tetragonal La$_{2}$MgRh$_{5}$B$_{2}$ (P4/mbm) by r2SCAN -> interband ε2 (3 eV) 12, interband ε2 (5 eV) 11
Cu3Au-type Ni$_{3}$In by r2SCAN -> interband ε2 (3 eV) 8.1, interband ε2 (5 eV) 8.2
monoclinic La$_{6}$Ir$_{2}$TeSe$_{3}$ (C2/m) by r2SCAN+rVV10 -> interband ε2 (3 eV) 11, interband ε2 (5 eV) 9.5
hexagonal La$_{5}$Sb$_{3}$Br (P6$_{3}$/mcm) by r2SCAN+rVV10 -> interband ε2 (3 eV) 11, interband ε2 (5 eV) 11
tetragonal Sc$_{2}$CoPd (P4/mmm) by r2SCAN -> interband ε2 (0.5 eV) 18, interband ε2 (0.75 eV) 18, interband ε2 (1 eV) 18, interband ε2 (1.25 eV) 20, interband ε2 (1.5 eV) 16, interband ε2 (2 eV) 10
tetragonal LaRh$_{2}$GaSb (P4/nmm) by r2SCAN -> interband ε2 (0.5 eV) 69, interband ε2 (0.75 eV) 32, interband ε2 (1 eV) 21, interband ε2 (1.25 eV) 21, interband ε2 (1.5 eV) 15, interband ε2 (2 eV) 15
orthorhombic Sc$_{4}$Ni$_{3}$Si (Pmm2) by r2SCAN -> interband ε2 (0.5 eV) 44, interband ε2 (0.75 eV) 46, interband ε2 (1 eV) 36, interband ε2 (1.25 eV) 33, interband ε2 (1.5 eV) 23, interband ε2 (2 eV) 18
cubic La$_{3}$Pt$_{3}$Bi$_{4}$ (I-43d) by r2SCAN+rVV10 -> interband ε2 (0.5 eV) 78, interband ε2 (0.75 eV) 38, interband ε2 (1 eV) 11, interband ε2 (1.25 eV) 11, interband ε2 (1.5 eV) 8.5, interband ε2 (2 eV) 24
tetragonal YNi$_{2}$Ge$_{2}$ (P4/nmm) by r2SCAN -> interband ε2 (0.5 eV) 61, interband ε2 (0.75 eV) 36, interband ε2 (1 eV) 26, interband ε2 (1.25 eV) 20, interband ε2 (1.5 eV) 16, interband ε2 (2 eV) 10
orthorhombic BaCa$_{2}$Ge$_{4}$ (Immm) by r2SCAN -> interband ε2 (0.5 eV) 13, interband ε2 (0.75 eV) 16, interband ε2 (1 eV) 12, interband ε2 (1.25 eV) 9.0, interband ε2 (1.5 eV) 8.1, interband ε2 (2 eV) 11
orthorhombic CaRu$_{2}$C$_{2}$ (Fddd) by r2SCAN -> interband ε2 (0.5 eV) 22, interband ε2 (0.75 eV) 31, interband ε2 (1 eV) 12, interband ε2 (1.25 eV) 15, interband ε2 (1.5 eV) 16, interband ε2 (2 eV) 20
hexagonal NbCrB$_{4}$ (P6/mmm) by r2SCAN -> interband ε2 (0.5 eV) 53, interband ε2 (0.75 eV) 56, interband ε2 (1 eV) 56, interband ε2 (1.25 eV) 39, interband ε2 (1.5 eV) 32, interband ε2 (2 eV) 21
Sr3Au4Ge4 (Immm) by r2SCAN -> interband ε2 (0.5 eV) 48, interband ε2 (0.75 eV) 52, interband ε2 (1 eV) 38, interband ε2 (1.25 eV) 32, interband ε2 (1.5 eV) 24, interband ε2 (2 eV) 11
monoclinic MgPd$_{4}$Sb (C2/m) by r2SCAN -> interband ε2 (0.5 eV) 67, interband ε2 (0.75 eV) 38, interband ε2 (1 eV) 28, interband ε2 (1.25 eV) 17, interband ε2 (1.5 eV) 14, interband ε2 (2 eV) 12
cubic Sr$_{4}$YTi$_{3}$O$_{12}$ (Im-3m) by r2SCAN -> interband ε2 (0.5 eV) 1.5, interband ε2 (0.75 eV) 0.92, interband ε2 (1 eV) 0.66, interband ε2 (1.25 eV) 0.26, interband ε2 (1.5 eV) 0.26, interband ε2 (2 eV) 0.16
cubic SmCu2In (Fm-3m) by r2SCAN -> interband ε2 (3 eV) 13, interband ε2 (5 eV) 9.4